cubic TiN in Fm3̄m, bound I–vacancy pair, with the vacancy on the N site,, I adjacent to 6 Ti and 12 N / PBEsol on rescaled r2SCAN geometries (remark: not checked against measurements; the small cell strains the interstitial, raising its energy; the small cell strains the trapped impurity, raising its energy) / binding energy of interstitial iodine to the vacancy excluding ZPE (positive for attraction) 6.25 eV / E_b(I–vacancy) for interstitial I (positive = bound, incl. r²SCAN ZPE) 6.25 eV